formula	symmetry	case	functional	remark	result
Si(100)-p(2×2) (clean, buckled dimers)	-	Cl atom (bonded to Si of the surface) of reacted Si2Cl6 (split into Cl5Si2 (on Si) and Cl (on Si)), adsorbed at a surface density of 0.85 × 10¹⁴ per cm²	HSE06 ΔSCF on r2SCAN+rVV10 geometries	its lab check passed, but had no case like this; other products may be lower	Cl 2p3/2 XPS binding energy referred to the vacuum level of the surface before adsorption and calibrated to a single measured peak 203.97 eV
amorphous In-Ga-Zn oxide (In:Ga:Zn = 3:1:2)	-	Zn atom (neighbours O at 1.96, 1.98, 2.02, 2.07 and 2.45 Å; nearest metal Ga at 2.93 Å; 2.88 Å from the defect) at interstitial H (charge 0; as H on metal; nearest metals Zn at 1.7 Å, In at 1.9 Å, In at 2.8 Å, Zn at 2.9 Å and Zn at 3.0 Å)	LAK on r2SCAN geometries	a learned potential made the glass; the structure isn't a minimum in HSE06; this form is never the stable one in HSE06	spin-up minus spin-down s-electron count in the atomic PAW sphere -0.003 electrons; on-site p spin magnetisation within the PAW radius -0.002 electrons; d spin density integrated over the atom's PAW sphere 0.006 electrons
solid Zn(tmeda)(OAc)2	-	C2/c molecular crystal with 2 formula units in the primitive unit cell	rev-vdW-DF2	-	mean Zn-O bond length 1.978 Å; mean Zn-N bond length 2.122 Å; shortest intermolecular oxygen–hydrogen contact distance 2.31 Å; shortest H···H contact between neighboring molecules 2.23 Å; shortest intermolecular carbon–hydrogen contact distance 2.85 Å
amorphous HfO2 with 6.7 OH per nm²	-	reaction [C5H7O2]* + Ru(EtCp)2 → EtCp* + [C5H7O2]Ru(EtCp)* (Ru(EtCp)2 = bis(ethylcyclopentadienyl)ruthenium) at a full inhibitor layer of acetylacetone (enol) (bound by Hacac + OH* → C5H7O2* + H2O; 3.3 per nm²), 1.19 nm² cell	ωB97M-V//r2SCAN+rVV10	not checked against measurements; crowded by its periodic images; from a constrained structure, not a true saddle; one patch of a glass that a learned potential made	ETS − EIS, with the adsorbed state as initial state (IS) 4.96 eV
gas-phase dissociative ionization e⁻ + Mo(MeCp)(CO)2(NO) → Mo(MeCp)(CO)(NO)⁺ + CO + 2 e⁻	-	-	ωB97M-V//ωB97X-D3(BJ)	not checked against measurements; far from the other functionals; the double hybrid and the other functionals disagree	minimum energy thermochemically required for the reaction at 0 K 8.94 eV
Fe (100) surface	Im-3m, no. 229	slab thickness 15.3 Å, relaxed 1×1 surface cell, interlayer spacing at the cut 1.39 Å, Fe at a depth of 1.37 Å from the outermost atom	PBEsol	-	out-of-plane displacement Δz from the bulk site (positive outward) 0.02 Å; in-plane shift Δr∥ from the bulk lattice site 0.00 Å; Bader effective charge Q -0.08 e; d_min(Fe-Fe) 2.402 Å; local magnetic moment 2.19 μ_B
beta-Ga2O3	-	Zn substituting for Ga (ZnGa), energetically preferred configuration in each charge state	HSE06	the supercell may bias an open shell's anisotropy; a charge isn't stable at this strain; not checked against measurements	thermodynamic transition level ε(+1/0) relative to the valence band maximum under +2% biaxial strain in the (001) plane 0.849 eV
gas-phase dissociation MoO2Cl2(SMe2) → MoO2Cl(SMe2) + Cl	-	-	B2GP-PLYP-D3(BJ)//ωB97X-D3(BJ)	not checked against measurements	bond dissociation energy at 0 K 3.56 eV
a-Al2O3 with a surface OH coverage of 7.2 per nm²	-	reaction [C5H7O2]* + Ru(tmm)(CO)3 → [C5H7O2]Ru(tmm)(CO)2* + CO (Ru(tmm)(CO)3 = tricarbonyl(trimethylenemethane)ruthenium) at a full inhibitor layer of acetylacetone (enol) (bound by Hacac + OH* → C5H7O2* + H2O; 3.6 per nm²), 1.11 nm² surface unit cell, gas-phase pressure of 10 Pa	transition-state theory on HSE06-D3(BJ)//r2SCAN+rVV10	not checked against measurements; an unconfirmed saddle; one patch of a glass that a learned potential made; the slab has a lower form; with estimated vibrations	Arrhenius activation energy of the reaction from the adsorbed state at 250 °C 1.83 eV; log10 of the forward rate constant from the adsorbed state (s⁻¹) at 250 °C -5.6; lg(k_rev/s⁻¹), T = 250 °C 9.1; base-10 logarithm of the reactive sticking coefficient, 250 °C -18.7
GaN(0001), with OH on three in four of the top Ga atoms and H2O on the rest	-	1.05 nm² cell	r2SCAN+rVV10	the polar slab has an unscreened field; the slab has a lower form	energy of the highest occupied electronic state of the slab with respect to the vacuum level -6.60 eV; lowest unoccupied eigenvalue of the slab, aligned to the vacuum level -3.56 eV
amorphous InGaZnO4	-	Zn atom (bonded to 4 O; 3.78 Å from the defect) at interstitial H (charge -1; as H on metal; nearest metals Zn at 1.7 Å, Zn at 1.7 Å, In at 2.6 Å, Ga at 3.3 Å and Zn at 3.3 Å)	HSE06 on r2SCAN geometries	such values missed their lab check; a learned potential made the glass; usually not the lowest form at this charge	⁶⁷Zn quadrupolar coupling constant C_Q -29.4 MHz
Mo/1T-ZrS2 monolayer with one upper-face S monovacancy (one Mo atom, no substrate)	-	relaxed adsorption geometry, approach from above, periodic sheet of 47 atoms	HSE06+rVV10 on r2SCAN+rVV10 geometries	-	E_HOMO vs. vacuum level on the side with the atom -5.68 eV; ε_LUMO relative to E_vac on the atom's side -4.65 eV
the gas-phase reaction Se(NMe2) → Se + NMe2	-	-	PBE0-D3(BJ)	-	Se-N bond distance to the departing ligand in the reactant complex 1.782 Å; summed Wiberg-Mayer bond order to the departing ligand 1.29; relaxed force constant of the breaking bond 443 N/m; sum of Bader atomic charges over the leaving ligand in the reactant -0.21 e; electronic dissociation energy to unrelaxed fragments 268 kJ/mol
β-Si3N4	-	As substituting for Si (AsSi), total spin moment of 0 μB in the -1 charge state and 1 μB in the -2 charge state	HSE06	it has rearranged away from the named sites; one charge is never the lowest (negative U)	mass-weighted lattice relaxation ΔQ between the -1 and -2 charge states 3.27 amu^½ Å; max. atomic displacement, -1/-2 0.34 Å
amorphous Ga-Zn oxide (Ga:Zn = 2:1)	-	O atom (neighbours Ga at 1.82 Å (which has 4 O), Ga at 1.86 Å (3 O), Zn at 2.00 Å (4 O); 2.72 Å from the defect) at an O vacancy (charge +1; the missing O was bonded to 2 Ga and 1 Zn; nearest metals Ga at 1.9 Å, Zn at 2.3 Å, Ga at 2.4 Å, Ga at 2.9 Å and Ga at 3.3 Å)	HSE06 on r2SCAN geometries	a learned potential made the glass; this form is never the stable one in HSE06	spin-up minus spin-down s-electron count in the atomic PAW sphere 0.009 electrons; on-site p spin magnetisation within the PAW radius 0.061 electrons
Cl substituting for Co at the Σ9 (221)[1-10] symmetric tilt grain boundary in fluorite CoSi2	-	2.36 at/nm² of solute	LAK + Landauer transport	the same calculation in r2SCAN missed its lab check on pure metals' clean boundaries; the solute changed the boundary's structure; may not be converged	excess specific resistance relative to the clean boundary 1.68 fΩ m²; resistance–area product (RA) 3.73 fΩ m²; average electron reflection coefficient 75.1 %; Landauer G/A 0.2010 ×10¹⁵ S/m²
decomposition CH2OH* → CHOH* + H* over Al-terminated γ-TiAl(110)	-	-	optB88-vdW//rev-vdW-DF2	the same calculation in rev-vdW-DF2 missed its lab check	reaction barrier measured from the adsorbed reactant 0.97 eV
metal-ferroelectric-metal stack of (111)-oriented Pca2_1 Hf0.5Zr0.5O2 and Rh(111) electrodes at zero bias	-	6 cation planes thick, ordered alloy, fcc Rh strained to fit the film, abrupt single-domain model, polarization counted from cubic fluorite, polarized from bottom to top, with one O vacancy just under cation plane 3 from the bottom (by its place in the cubic fluorite), on a site that is fourfold in the bulk, one per 45 Å², neutral cell	LDA on r2SCAN+rVV10 geometries	not checked against measurements	VFE (uncorrected, relative to O2 at 0 K) 6.49 eV
hydrogenated amorphous silicon carbonitride (SiCN:H) with 21% H (modelled as Si46N32C26H28)	-	reaction Si-N + NH3 → Si-NH2 + H-N of one molecule with one Si-N bond, at one 1.81 Å bond picked as typical, with the attacked Si bonded to 3 N and 1 C, and the leaving N to 3 Si at angles of 113° and 121° to the bond	rev-vdW-DF2 on r2SCAN+rVV10 geometries	the same calculation in r2SCAN+rVV10 missed its lab check on reaction energies; the glass is a bond-switching model; other bonds change too; this glass's gap and easiest reactions may be those of defects	overall reaction energy from the free gas molecule and guest-free glass to the product (negative if downhill) 1.81 eV
D03 Ni3Sb	-	cell and coordinates from the r²SCAN meta-GGA	r2SCAN + spin-orbit coupling	the lattice has imaginary phonons at 295 K in one or more functionals	Fermi velocity averaged over the Fermi surface 5.74 ×10⁵ m/s
oxygen vacancy in amorphous Ga–Zn–O (Ga:Zn = 1:5)	-	28 electron-trapping sites sampled, Fermi level at the CBM	DD-PBE0	a learned potential made the glass; not checked against measurements	fraction of sites for which q = 0 is the stable charge state 100 %
reaction 3 Rh(CH2CHCH2)3(g) + 8 SiH2I2(g) → Rh3Si4(s) + 4 SiI4(g) + 9 CH3CHCH2(g) + 7/2 H2(g)	-	-	r2SCAN+rVV10//rev-vdW-DF2	this method missed its lab check, putting depositions too far uphill	reaction energy (electronic) -11.63 eV; free energy change of the reaction at 200 °C, 1 bar of each gas -14.96 eV; free energy change of the reaction at 300 °C, 1 bar of each gas -15.73 eV; free energy change of the reaction at 400 °C, 1 bar of each gas -16.49 eV
periodic stack of TiO2 and ZrO2 (101) layers sharing one rutile lattice	-	1 then 1 cation planes per repeat, zero-stress cell, Pc (No. 7), axes as in ideal rutile	r2SCAN+rVV10	not checked against measurements	cell parameter a 4.702 Å; b 4.746 Å; unit-cell edge length c 3.117 Å; V/Z 34.77 Å³; maximum deviation from 90° of the angles between lattice vectors 0.4 °
Ni3Si	Pm-3m, no. 221	H bound to the Ni vacancy	r2SCAN+rVV10 on rescaled r2SCAN geometries	not checked against measurements	log10 of the vacancy concentration per host atom required to trap 50% of the H at 100 °C -7.4; log10 of the vacancy concentration per host atom required to trap 50% of the H at 400 °C -4.5; log10 of the vacancy concentration per host atom required to trap 50% of the H at 800 °C -3.2
Hf0.5Zr0.5O2:La (6.25 cat%) in the monoclinic P21/c phase with compensating V_O on 1.56% of sites	-	film constrained in plane to the (001) net of the polar phase, biaxially strained by -3%, own lowest-energy orientation, alloy modeled by one Hf15Zr15La2O63 SQS	LDA	not checked against measurements	energy above the polar Pca2_1 film -2.9 meV per formula unit
the reaction SiHCl2* → SiCl2* + H* on W(110)	-	-	harmonic transition-state theory on RPBE//rev-vdW-DF2	further bonds break past the saddle	base-10 logarithm of the forward reaction rate constant in s⁻¹ at 200 °C 12.7; base-10 logarithm of the forward reaction rate constant in s⁻¹ at 300 °C 12.8; base-10 logarithm of the forward reaction rate constant in s⁻¹ at 400 °C 13.0; log10(k_rev/s⁻¹) at 300 °C, per site at unit coverages 12.7
cobalt segregated at the Ru(0001)∥N-terminated WC-type TaN(0001) coincidence interface	-	one solute per 1.01 nm² of interface, lattice-matched at 16:13 surface cells with a 13.9° twist, mismatch strain of 2.2% and 2.2% taken up by TaN	r2SCAN	not checked against measurements; an idealized interface, with no sites tried inside the TaN	E_seg at the most favorable segregation site, relative to a substitutional site in bulk Ru (negative if bound) -0.65 eV
a CuInP2S6-type monolayer of CuInP2S6	-	at -2% biaxial strain, in a form with the mobile ion in the middle plane, moved towards the other metal, on the polar form's lattice	r2SCAN+rVV10	not checked against measurements	energy relative to the polar phase 186.01 meV per 10-atom cell
reaction HMe-amd* → Me-amd* + H* on Al/Rh-terminated RhAl(110)	-	HMe-amd: N,N'-dimethylacetamidine, Me-amd: N,N'-dimethylacetamidinate	r2SCAN+rVV10//rev-vdW-DF2	not checked against measurements	reaction energy with each species adsorbed separately -0.56 eV
the gas-phase dissociative ionization e⁻ + MoOCl(OH) → MoO(OH)⁺ + Cl + 2 e⁻	-	-	CCSD(T)//ωB97X-D3(BJ)	not checked against measurements; some of this molecule's thresholds have a large triples correction	minimum energy thermochemically required for the reaction at 0 K 12.27 eV
amorphous In-Ga oxide (In:Ga = 1:1)	-	O atom (bonded to 2 In and 2 Ga; 3.01 Å from the defect) at an O vacancy holding one H (charge +1; as H on metal; the missing O was bonded to 4 In; nearest metals In at 2.2 Å, In at 2.3 Å, In at 2.4 Å, In at 2.5 Å and In at 3.7 Å)	r2SCAN	not checked against measurements; a learned potential made the glass; without the cell's charged background, about 0.2 eV higher per unit of positive charge; with the core hole its sign may differ	initial-state chemical shift of the O 1s binding energy from its mean in the defect-free film -0.12 eV; initial-state oxygen 1s core-electron binding energy minus that of the same atom without the defect -0.04 eV
WN	Pm-3m, no. 221	interstitial F (F_i), minimum-energy configuration, F_N plus kicked-out N, F coordination 4 W + 1 N, off-lattice host N	r2SCAN	rough, from a coarse k-mesh	Ω_rel 7.1 Å³